r²SCAN + Kubo-Greenwood on PBEsol geometries predicts that randomly placed Cu atoms on Al sites in monoclinic AlCu [#12] (Al-site fraction 24%, overall site fraction 12.0/100, no phonons, direction-averaged) (remark: not checked against measurements; a cell changed shape, which a film might not allow) has a residual electrical resistivity of 22.9 uOhm cm and a residual resistivity per unit defect concentration of 1.9 μΩ cm per % of sites.